Relaxed structures from a DFT study of these cases:
- an O vacancy with 2 N in place of 2 O beside it near the interface of SiO2 on the polar faces of GaN
- an O vacancy near the interface of SiO2 on the polar faces of GaN

They can include metastable forms and reference structures, such as a clean host or a free molecule. Learned potentials proposed many of the starting structures, and made any amorphous part.

A periodic cell (Ga79H6N77O70Si33, charge +4), relaxed in r2SCAN:
265
Lattice="11.4786 0 0 -0.4415 11.4701 0 0.483 -0.349 25.1699" pbc="T T T"
N 2.294 8.872 0.443
N 8.455 7.224 0.531
N 4.596 11.144 0.615
N 9.382 4.204 0.718
N 3.224 5.756 0.728
N 0.115 6.499 0.735
N 5.408 8.045 0.694
N 6.249 4.911 0.754
N 10.707 9.591 0.844
N 1.888 0.483 0.863
N 10.316 1.207 0.923
N 7.202 1.953 0.907
N 1.011 3.492 0.869
N 7.724 10.381 0.858
N 4.113 2.747 0.97
Ga 4.069 9.378 1.216
Ga 8.019 5.455 1.28
Ga 1.878 7.088 1.267
Ga 10.255 7.762 1.258
Ga 7.198 8.578 1.335
Ga 1.025 10.115 1.335
Ga 6.763 0.142 1.394
Ga 3.718 0.91 1.356
Ga 8.984 2.455 1.45
Ga 2.764 4.021 1.446
Ga 11.123 4.761 1.378
Ga 5 6.237 1.375
Ga 0.563 1.728 1.512
Ga 5.884 3.214 1.528
Ga 9.454 10.915 1.513
N 4.102 9.357 3.224
N 3.688 0.927 3.347
N 11.159 4.757 3.346
N 8.074 5.527 3.274
N 5.002 6.293 3.319
N 1.911 7.084 3.255
N 10.263 7.815 3.259
N 7.202 8.576 3.296
N 1.029 10.109 3.305
N 6.767 0.16 3.366
N 0.592 1.713 3.443
N 8.969 2.471 3.412
N 5.886 3.226 3.448
N 2.779 4.011 3.386
N 9.427 10.884 3.445
Ga 3.231 5.81 3.937
Ga 0.134 6.563 3.896
Ga 8.521 7.296 3.932
Ga 5.425 8.089 3.914
Ga 2.364 8.852 3.925
Ga 1.924 0.417 3.973
Ga 10.303 1.206 4.039
Ga 7.21 1.94 4.018
Ga 4.103 2.715 4
Ga 1.014 3.507 4.006
Ga 9.388 4.273 3.975
Ga 6.33 5.034 3.98
Ga 10.751 9.577 3.956
Ga 7.649 10.353 3.983
Ga 4.557 11.115 3.956
N 9.395 4.281 5.946
N 6.332 5.047 5.941
N 3.256 5.813 5.891
N 0.152 6.575 5.883
N 8.53 7.317 5.909
N 5.447 8.097 5.899
N 2.378 8.876 5.9
N 10.763 9.609 5.933
N 4.571 11.134 5.936
N 1.915 0.434 5.952
N 10.314 1.208 6.013
N 7.214 1.967 5.973
N 4.115 2.736 5.964
N 1.024 3.502 5.959
N 7.662 10.372 5.965
Ga 3.684 0.94 6.543
Ga 2.793 4.045 6.525
Ga 11.174 4.791 6.511
Ga 1.935 7.085 6.487
Ga 10.29 7.833 6.525
Ga 7.209 8.581 6.549
Ga 6.773 0.185 6.558
Ga 0.614 1.718 6.582
Ga 8.976 2.494 6.563
Ga 5.894 3.265 6.552
Ga 8.08 5.556 6.587
Ga 5.01 6.321 6.553
Ga 4.14 9.356 6.563
Ga 1.045 10.121 6.554
Ga 9.439 10.874 6.563
N 1.97 7.098 8.428
N 6.788 0.216 8.539
N 3.687 0.954 8.517
N 8.988 2.495 8.541
N 5.901 3.28 8.526
N 2.785 4.072 8.476
N 11.179 4.794 8.47
N 5.032 6.327 8.534
N 10.287 7.853 8.504
N 7.228 8.592 8.533
N 0.63 1.726 8.622
N 8.078 5.562 8.579
N 4.168 9.367 8.567
N 1.054 10.135 8.555
N 9.461 10.885 8.585
Ga 4.098 2.784 9.039
Ga 0.203 6.595 8.984
Ga 10.304 1.229 9.096
Ga 7.216 2.012 9.142
Ga 1.045 3.578 9.107
Ga 9.429 4.291 9.118
Ga 2.376 8.838 9.125
Ga 7.65 10.379 9.1
Ga 4.582 11.181 9.12
Ga 1.969 0.422 9.182
Ga 6.306 5.049 9.219
Ga 3.263 5.834 9.153
Ga 8.543 7.339 9.201
Ga 5.497 8.072 9.195
Ga 10.795 9.584 9.163
N 4.044 2.814 10.934
N 0.271 6.634 10.861
N 7.229 2.045 11.149
N 0.993 3.594 11.141
N 9.444 4.285 11.077
N 3.285 5.844 11.083
N 2.405 8.864 11.09
N 7.678 10.415 11.059
N 4.586 11.201 11.141
N 10.322 1.218 11.206
N 8.542 7.343 11.228
N 1.983 0.454 11.303
N 6.268 5.029 11.266
N 5.53 8.108 11.26
N 10.814 9.568 11.271
Ga 0.643 1.776 11.438
Ga 4.161 9.385 11.449
Ga 9.454 10.854 11.453
Ga 11.175 4.968 11.571
Ga 6.815 0.24 11.683
Ga 3.788 1.099 11.735
Ga 8.995 2.555 11.736
Ga 5.767 3.2 11.655
Ga 10.392 7.684 11.676
Ga 2.812 4.095 11.769
Ga 8.066 5.508 11.755
Ga 1.951 7.065 11.783
Ga 7.291 8.689 11.899
Ga 1.137 10.075 11.914
Ga 4.949 6.334 11.958
O 10.684 6.191 13.068
O 4.8 1.928 13.184
H 2.804 3.972 13.29
H 1.766 6.942 13.293
O 6.973 0.272 13.488
O 8.332 5.141 13.538
O 7.565 9.279 13.656
O 1.347 9.693 13.667
N 9.057 2.372 13.783
O 4.802 6.425 13.792
Si 9.625 5.799 14.225
Si 6.953 10.522 14.466
O 6.125 3.437 14.747
Si 4.898 2.301 14.754
N 9.969 2.262 14.778
O 3.149 8.102 15.031
Si 2.205 9.437 15.003
Si 3.915 6.67 15.123
O 9.332 7.12 15.096
O 3.227 10.717 15.118
Si 8.412 1.603 15.208
O 3.542 2.905 15.334
O 10.289 4.781 15.298
O 2.791 5.472 15.278
O 8.445 0.033 15.395
O 1.007 3.374 15.429
O 5.755 10.102 15.453
O 5.411 1.115 15.729
Si 10.941 3.421 15.768
Si 2.481 4.001 15.854
Si 6.764 4.144 16.049
O 7.497 5.568 15.99
Si 4.534 11.018 16.017
O 1.234 9.405 16.274
O 7.916 2.775 16.412
Si 8.411 6.92 16.402
O 4.847 6.591 16.498
O 7.877 8.409 16.746
O 10.223 9.758 16.945
O 10.379 3.004 17.247
O 5.702 4.214 17.239
O 2.43 4.039 17.437
Si 0.265 9.507 17.544
Si 8.758 9.494 17.606
O 4.268 10.748 17.564
Si 5.287 5.729 17.819
O 9.145 6.434 17.758
O 7.772 10.758 17.833
Si 8.912 2.916 17.964
O 0.361 8.125 18.392
O 0.729 10.759 18.479
O 6.638 6.223 18.611
O 8.372 4.206 18.704
O 8.605 1.609 18.784
O 4.064 5.569 18.835
Si 2.65 4.756 18.867
Si 8.199 5.838 18.947
Si 4.785 -0.198 19.105
Si 7.857 0.176 19.146
O 1.423 5.767 19.117
O 9.135 9.019 19.096
O 6.289 0.381 19.312
O 3.808 1.081 19.252
Si 0.953 7.234 19.618
O 2.717 3.545 19.899
Si 1.054 -0.25 20.047
O 3.971 10.012 20.057
O 2.273 7.948 20.213
O 1.487 1.289 20.315
Si 2.957 2.006 20.294
O 8.698 6.335 20.38
Si 9.298 9.947 20.432
O 10.556 10.949 20.462
O 8.022 10.951 20.467
O 11.248 7.008 20.717
Si 2.803 9.295 20.944
O 1.558 10.326 20.991
Si 9.758 7.19 21.309
O 9.4 8.762 21.497
O 3.842 2.127 21.638
O 5.381 0.07 22.325
O 3.197 8.906 22.47
Si 4.771 1.484 22.778
O 9.607 6.652 22.84
O 5.708 8.974 23.401
O 5.984 2.291 23.508
O 4.92 4.483 23.497
O 1.085 7.649 23.534
O 9.761 2.219 23.641
O 8.366 4.4 23.637
O 11.074 4.567 23.551
O 2.324 5.042 23.569
O 1.118 1.208 23.745
O 6.96 6.56 23.672
O 7.784 -0.241 23.811
O 4.28 6.909 23.801
O 8.319 8.634 23.847
Si 2.252 8.705 23.796
Ga 5.597 10.713 23.796
O 9.909 10.653 23.813
Ga 0.755 5.891 23.94
O 1.62 10.211 23.874
O 3.699 1.012 23.95
Ga 6.612 4.058 23.973
Si 8.515 7.048 23.965
Ga 10.854 0.893 24.111
Si 9.795 3.761 24.06
Si 3.767 5.391 24.103
Si 5.729 7.576 24.092
Si 2.296 0.283 24.273
Si 8.446 10.175 24.253
H 1.497 3.09 25.014
H 11.134 9.368 24.997
H 7.684 1.568 25.05
H 4.668 2.422 25.124

A periodic cell (Ga79H6N77O70Si33), relaxed in r2SCAN:
265
Lattice="11.4786 0 0 -0.4415 11.4701 0 0.483 -0.349 25.1699" pbc="T T T"
N 2.31 8.874 0.429
N 8.465 7.227 0.51
N 4.603 11.141 0.596
N 9.391 4.208 0.696
N 6.258 4.908 0.737
N 3.232 5.761 0.714
N 0.125 6.506 0.713
N 5.418 8.04 0.683
N 1.898 0.487 0.845
N 1.021 3.495 0.846
N 10.718 9.588 0.822
N 7.731 10.382 0.843
N 10.326 1.213 0.902
N 7.209 1.953 0.889
N 4.123 2.75 0.959
Ga 10.261 7.76 1.249
Ga 4.08 9.376 1.21
Ga 3.73 0.91 1.341
Ga 8.023 5.457 1.264
Ga 1.888 7.09 1.258
Ga 7.207 8.575 1.321
Ga 1.039 10.114 1.311
Ga 6.767 0.141 1.376
Ga 8.989 2.456 1.429
Ga 2.776 4.023 1.43
Ga 11.132 4.766 1.357
Ga 5.009 6.229 1.365
Ga 0.575 1.73 1.496
Ga 5.893 3.214 1.517
Ga 9.465 10.915 1.489
N 1.912 7.074 3.244
N 10.264 7.8 3.239
N 4.105 9.342 3.214
N 6.768 0.146 3.337
N 3.697 0.915 3.324
N 11.162 4.751 3.316
N 8.075 5.519 3.254
N 5.006 6.28 3.308
N 7.205 8.559 3.276
N 1.037 10.094 3.274
N 0.602 1.704 3.419
N 8.97 2.461 3.383
N 5.889 3.216 3.431
N 2.787 4.003 3.364
N 9.433 10.87 3.414
Ga 3.233 5.8 3.937
Ga 0.134 6.551 3.899
Ga 8.523 7.283 3.936
Ga 5.428 8.074 3.916
Ga 2.364 8.841 3.926
Ga 10.759 9.563 3.938
Ga 1.933 0.398 3.954
Ga 10.306 1.195 4.018
Ga 7.21 1.924 4.003
Ga 4.107 2.703 3.992
Ga 1.018 3.505 3.987
Ga 9.391 4.264 3.958
Ga 6.335 5.02 3.979
Ga 7.649 10.339 3.962
Ga 4.562 11.102 3.951
N 1.927 0.396 5.912
N 7.204 1.934 5.939
N 4.114 2.713 5.945
N 1.026 3.499 5.921
N 9.395 4.262 5.91
N 6.334 5.019 5.931
N 3.254 5.794 5.883
N 0.146 6.553 5.875
N 8.531 7.291 5.903
N 5.444 8.071 5.889
N 2.37 8.852 5.893
N 10.77 9.577 5.891
N 7.653 10.34 5.918
N 4.574 11.108 5.916
N 10.316 1.184 5.969
Ga 3.687 0.912 6.543
Ga 0.636 1.7 6.532
Ga 8.965 2.472 6.536
Ga 2.793 4.022 6.529
Ga 11.165 4.765 6.52
Ga 1.928 7.061 6.503
Ga 10.291 7.82 6.545
Ga 9.433 10.832 6.527
Ga 6.781 0.151 6.566
Ga 5.896 3.231 6.563
Ga 8.084 5.522 6.603
Ga 5.012 6.291 6.562
Ga 7.209 8.56 6.561
Ga 4.134 9.332 6.57
Ga 1.031 10.098 6.573
N 1.952 7.067 8.435
N 6.794 0.161 8.521
N 3.695 0.918 8.497
N 0.679 1.709 8.489
N 8.966 2.456 8.469
N 5.903 3.23 8.517
N 2.789 4.042 8.466
N 11.159 4.758 8.466
N 5.028 6.283 8.524
N 10.284 7.839 8.505
N 7.22 8.553 8.521
N 4.148 9.334 8.549
N 9.445 10.821 8.471
N 8.08 5.504 8.576
N 1.023 10.108 8.564
Ga 10.333 1.173 8.941
Ga 0.175 6.563 9.013
Ga 4.101 2.746 9.057
Ga 1.037 3.536 9.098
Ga 2.354 8.816 9.147
Ga 7.683 10.341 9.148
Ga 4.589 11.147 9.137
Ga 1.966 0.405 9.18
Ga 7.223 1.949 9.175
Ga 9.415 4.205 9.166
Ga 6.3 4.996 9.245
Ga 3.255 5.802 9.166
Ga 8.541 7.29 9.204
Ga 5.482 8.037 9.196
Ga 10.738 9.591 9.253
N 10.42 1.166 10.802
N 4.052 2.778 10.941
N 0.227 6.583 10.883
N 0.996 3.557 11.108
N 9.416 4.138 11.127
N 3.263 5.81 11.086
N 2.381 8.835 11.105
N 7.709 10.341 11.069
N 4.576 11.167 11.122
N 7.223 1.944 11.151
N 8.534 7.253 11.181
N 5.489 8.052 11.207
N 1.996 0.437 11.287
N 6.25 4.964 11.259
N 10.737 9.578 11.331
Ga 0.609 1.732 11.388
Ga 4.151 9.358 11.477
Ga 11.138 4.89 11.612
Ga 5.787 3.121 11.728
Ga 10.352 7.645 11.713
Ga 6.844 0.139 11.763
Ga 3.811 1.072 11.761
Ga 9.087 2.287 11.751
Ga 2.798 4.048 11.77
Ga 8.061 5.421 11.779
Ga 1.917 7.024 11.789
Ga 9.404 11.03 11.754
Ga 7.275 8.599 11.854
Ga 1.085 10.06 11.909
Ga 4.942 6.286 11.968
N 9.418 0.942 13.085
O 10.634 6.035 13.081
O 4.89 2.012 13.206
H 2.763 3.945 13.291
H 1.695 6.917 13.291
O 6.229 11.228 13.5
O 8.186 5.258 13.566
O 7.308 8.803 13.67
O 1.327 9.766 13.678
O 4.756 6.393 13.787
Si 9.615 5.507 14.262
Si 6.953 10.165 14.47
Si 9.577 0.7 14.717
Si 4.922 2.389 14.818
O 6.037 3.589 14.876
O 10.111 4.12 14.889
O 3.09 8.081 14.901
Si 2.279 9.485 14.944
O 3.409 10.665 14.951
Si 3.873 6.672 15.119
O 8.369 10.789 15.073
O 3.472 2.89 15.321
O 2.78 5.463 15.309
O 9.623 6.732 15.325
O 5.399 1.139 15.721
N 10.474 1.514 15.74
O 0.931 3.49 15.699
O 5.893 10.062 15.701
Si 2.44 3.999 15.929
Si 10.84 3.11 15.974
O 7.327 5.806 16.032
Si 4.62 11.035 15.975
Si 6.727 4.286 16.18
O 1.444 9.545 16.308
O 4.724 6.787 16.537
Si 8.49 6.884 16.459
O 7.834 3.259 16.73
O 8.128 8.457 16.654
O 10.415 9.853 16.859
O 5.549 4.435 17.286
O 10.287 3.503 17.494
O 2.609 4.091 17.513
Si 0.406 9.59 17.519
Si 8.925 9.629 17.473
O 4.136 10.81 17.496
O 7.969 10.917 17.701
Si 5.209 5.928 17.851
O 9.063 6.43 17.899
Si 8.786 3.204 18.059
O 0.45 8.166 18.31
O 0.839 10.792 18.535
O 6.541 6.416 18.688
O 8.565 1.794 18.814
Si 2.691 4.854 18.914
O 4.007 5.81 18.921
Si 4.807 -0.16 19.021
Si 7.94 0.316 18.998
O 9.295 9.185 19.001
O 6.344 0.315 19.147
O 8.253 4.331 19.12
Si 8.067 5.942 19.084
O 1.402 5.795 19.178
O 3.91 1.169 19.271
Si 0.938 7.29 19.584
O 2.822 3.656 19.974
O 3.967 10.062 20.004
Si 1.125 -0.15 20.068
O 2.224 8.031 20.23
O 1.585 1.385 20.317
Si 3.058 2.099 20.298
Si 9.357 10.094 20.349
O 8.072 11.07 20.345
O 8.542 6.6 20.476
O 10.623 11.091 20.483
O 11.186 7.125 20.647
Si 2.817 9.368 20.925
O 1.609 10.436 21.054
Si 9.724 7.356 21.288
O 9.419 8.94 21.467
O 3.925 2.191 21.662
O 5.35 0.053 22.317
O 3.229 8.932 22.445
Si 4.828 1.491 22.786
O 9.653 6.759 22.822
O 5.727 8.978 23.398
O 6.048 2.256 23.546
O 4.925 4.488 23.501
O 11.071 4.602 23.533
O 1.115 7.667 23.511
O 9.786 2.239 23.618
O 8.371 4.425 23.628
O 2.332 5.061 23.56
O 1.132 1.207 23.727
O 6.975 6.575 23.653
O 7.797 -0.231 23.798
O 4.28 6.929 23.797
O 8.316 8.649 23.839
Si 2.291 8.715 23.768
Ga 5.609 10.72 23.762
O 9.923 10.662 23.82
O 3.712 1.047 23.949
Ga 0.764 5.916 23.917
Si 8.53 7.063 23.941
O 1.652 10.217 23.872
Si 9.8 3.781 24.039
Ga 6.61 4.018 23.952
Ga 10.867 0.905 24.093
Si 3.783 5.401 24.085
Si 5.74 7.578 24.08
Si 8.454 10.185 24.239
Si 2.323 0.296 24.254
H 7.666 1.571 25.032
H 1.513 3.092 24.992
H 11.146 9.358 24.975
H 4.685 2.424 25.113

A periodic cell (Ga79H6N77O70Si33, charge -2), relaxed in r2SCAN:
265
Lattice="11.4786 0 0 -0.4415 11.4701 0 0.483 -0.349 25.1699" pbc="T T T"
N 2.321 8.909 0.433
N 8.481 7.265 0.516
N 4.619 11.181 0.605
N 9.406 4.241 0.703
N 6.271 4.943 0.74
N 3.243 5.796 0.725
N 0.137 6.538 0.731
N 5.434 8.079 0.692
N 1.914 0.521 0.848
N 10.738 9.625 0.83
N 7.749 10.42 0.84
N 10.343 1.245 0.906
N 7.227 1.987 0.891
N 1.036 3.529 0.856
N 4.138 2.786 0.966
Ga 4.094 9.414 1.229
Ga 8.04 5.493 1.279
Ga 1.901 7.126 1.283
Ga 10.28 7.799 1.28
Ga 7.225 8.613 1.341
Ga 1.056 10.15 1.34
Ga 6.786 0.177 1.398
Ga 3.744 0.946 1.367
Ga 9.008 2.49 1.45
Ga 11.147 4.798 1.385
Ga 5.023 6.266 1.38
Ga 0.591 1.763 1.517
Ga 5.91 3.249 1.53
Ga 2.789 4.058 1.453
Ga 9.483 10.948 1.508
N 4.126 9.384 3.217
N 6.794 0.184 3.346
N 3.711 0.954 3.332
N 11.185 4.789 3.333
N 8.101 5.56 3.256
N 5.023 6.324 3.311
N 1.933 7.117 3.253
N 10.29 7.844 3.259
N 7.23 8.601 3.281
N 1.058 10.138 3.291
N 0.622 1.742 3.428
N 8.996 2.5 3.39
N 5.91 3.256 3.434
N 2.8 4.046 3.377
N 9.46 10.909 3.42
Ga 0.16 6.59 3.934
Ga 5.453 8.119 3.94
Ga 1.948 0.442 3.999
Ga 7.237 1.966 4.025
Ga 4.122 2.744 4.008
Ga 1.035 3.536 4.026
Ga 9.414 4.302 3.987
Ga 6.356 5.067 3.989
Ga 3.253 5.844 3.965
Ga 8.546 7.325 3.962
Ga 2.387 8.885 3.955
Ga 10.782 9.61 3.985
Ga 7.681 10.378 3.993
Ga 4.582 11.145 3.972
Ga 10.33 1.23 4.052
N 1.94 0.446 5.943
N 7.237 1.984 5.947
N 4.124 2.76 5.938
N 1.041 3.524 5.949
N 9.424 4.303 5.924
N 6.36 5.079 5.918
N 3.278 5.843 5.899
N 0.185 6.594 5.893
N 8.559 7.339 5.912
N 5.479 8.125 5.893
N 2.403 8.902 5.901
N 10.802 9.631 5.928
N 7.7 10.382 5.928
N 4.596 11.159 5.913
N 10.343 1.22 5.981
Ga 5.909 3.29 6.545
Ga 6.814 0.183 6.576
Ga 3.707 0.959 6.576
Ga 0.637 1.732 6.622
Ga 9.009 2.505 6.58
Ga 2.806 4.068 6.559
Ga 11.194 4.807 6.563
Ga 8.111 5.568 6.62
Ga 5.042 6.349 6.588
Ga 1.965 7.123 6.55
Ga 10.324 7.863 6.572
Ga 7.242 8.615 6.608
Ga 4.168 9.385 6.603
Ga 1.075 10.141 6.635
Ga 9.465 10.889 6.614
N 6.843 0.188 8.489
N 3.712 0.975 8.506
N 9.015 2.49 8.494
N 5.895 3.314 8.46
N 2.789 4.096 8.48
N 11.193 4.802 8.493
N 5.058 6.353 8.53
N 2.005 7.149 8.472
N 10.33 7.873 8.504
N 7.264 8.616 8.549
N 4.207 9.399 8.543
N 9.493 10.883 8.549
N 0.662 1.737 8.577
N 8.107 5.552 8.57
N 1.096 10.148 8.601
Ga 0.23 6.612 9.041
Ga 7.211 2.001 9.089
Ga 4.118 2.803 9.058
Ga 10.326 1.21 9.177
Ga 1.052 3.564 9.168
Ga 9.434 4.248 9.192
Ga 6.324 5.054 9.242
Ga 3.289 5.856 9.186
Ga 8.582 7.343 9.214
Ga 4.645 11.21 9.172
Ga 1.99 0.454 9.252
Ga 5.516 8.113 9.254
Ga 2.466 8.894 9.262
Ga 10.801 9.622 9.29
Ga 7.722 10.408 9.268
N 7.144 2.057 10.945
N 4.042 2.853 10.934
N 0.319 6.602 10.901
N 10.355 1.214 11.085
N 9.433 4.207 11.129
N 3.311 5.853 11.094
N 4.66 11.313 11.071
N 1.015 3.578 11.162
N 6.274 5.036 11.244
N 8.611 7.292 11.167
N 5.56 8.101 11.221
N 2.59 8.922 11.217
N 7.781 10.39 11.17
N 2.003 0.481 11.331
N 10.876 9.538 11.26
Ga 0.587 1.761 11.563
Ga 5.804 3.174 11.647
Ga 11.17 4.923 11.624
Ga 3.846 1.113 11.712
Ga 10.434 7.674 11.698
Ga 8.89 2.391 11.8
Ga 2.82 4.104 11.786
Ga 8.087 5.487 11.76
Ga 2.011 7.105 11.812
Ga 4.439 9.569 11.77
Ga 7.347 8.628 11.874
Ga 1.169 10.062 11.927
Ga 7.013 0.318 12.005
Ga 4.986 6.361 11.962
Ga 9.551 10.887 12.081
O 10.669 6.089 13.081
N 8.176 1.383 13.218
O 4.911 1.946 13.159
O 5.734 10.452 13.218
H 2.834 3.98 13.304
H 1.763 6.877 13.299
O 8.197 5.313 13.55
O 7.335 8.521 13.727
O 1.262 9.608 13.69
O 4.731 6.4 13.794
Si 9.336 0.54 14.147
Si 9.637 5.525 14.224
Si 6.744 9.864 14.413
Si 4.946 2.286 14.761
O 6.005 3.532 14.836
O 10.155 4.146 14.827
N 10.49 1.408 14.943
O 7.972 10.829 14.885
O 3.04 7.992 15.036
Si 2.202 9.381 14.961
O 3.284 10.603 14.969
Si 3.856 6.587 15.136
O 3.505 2.76 15.324
O 2.793 5.345 15.312
O 9.627 6.715 15.33
O 0.949 3.296 15.52
O 5.428 0.993 15.618
Si 10.829 2.866 15.62
O 5.722 9.838 15.693
Si 2.417 3.853 15.854
Si 4.543 10.926 15.938
O 7.33 5.701 16.041
Si 6.729 4.176 16.13
O 1.358 9.467 16.325
Si 8.463 6.823 16.421
O 7.832 3.128 16.633
O 4.736 6.649 16.553
O 8.039 8.383 16.617
O 10.321 9.805 16.847
O 10.322 3.041 17.228
O 5.57 4.279 17.271
Si 8.829 9.55 17.432
O 2.495 3.955 17.46
Si 0.311 9.55 17.509
O 4.068 10.779 17.479
O 7.851 10.818 17.655
Si 5.216 5.759 17.843
Si 8.844 3.012 17.897
O 9.06 6.419 17.871
O 0.374 8.153 18.356
O 0.741 10.774 18.51
O 6.554 6.201 18.715
O 8.528 1.675 18.757
Si 2.62 4.744 18.84
O 3.986 5.627 18.886
Si 4.733 -0.199 18.996
Si 7.86 0.225 18.956
O 8.448 4.203 18.962
Si 8.123 5.792 19.028
O 9.199 9.103 18.962
O 6.268 0.273 19.144
O 1.367 5.746 19.09
O 3.83 1.125 19.254
Si 0.918 7.225 19.563
O 2.676 3.571 19.942
O 3.889 10.034 19.995
Si 1.04 -0.239 20.064
O 2.236 7.923 20.204
Si 2.985 2.036 20.298
Si 9.274 10.002 20.308
O 7.983 10.971 20.308
O 1.538 1.272 20.385
O 8.586 6.414 20.452
O 10.53 11.012 20.462
O 11.196 7.043 20.665
Si 2.763 9.287 20.902
O 1.49 10.278 21.014
Si 9.711 7.255 21.265
O 9.354 8.833 21.409
O 3.906 2.18 21.627
O 5.327 0.061 22.337
O 3.204 8.892 22.423
Si 4.821 1.517 22.771
O 9.638 6.74 22.826
O 5.729 9.012 23.408
O 6.057 2.287 23.497
O 4.923 4.507 23.517
O 11.083 4.632 23.541
O 1.09 7.715 23.546
O 9.811 2.269 23.618
O 8.375 4.428 23.631
O 2.339 5.116 23.566
O 1.144 1.234 23.728
O 6.988 6.613 23.664
O 7.809 -0.204 23.787
O 4.302 6.956 23.808
Si 2.293 8.742 23.777
O 8.345 8.685 23.829
O 1.71 10.266 23.849
O 9.935 10.696 23.807
Ga 5.617 10.757 23.784
Ga 0.766 5.953 23.944
O 3.714 1.12 23.954
Ga 6.613 4.038 23.962
Si 8.542 7.1 23.953
Ga 10.883 0.934 24.109
Si 9.812 3.808 24.051
Si 3.791 5.435 24.104
Si 5.754 7.615 24.097
Si 8.47 10.22 24.242
Si 2.342 0.339 24.265
H 7.692 1.602 25.035
H 1.525 3.128 25.003
H 11.167 9.385 24.983
H 4.682 2.455 25.12
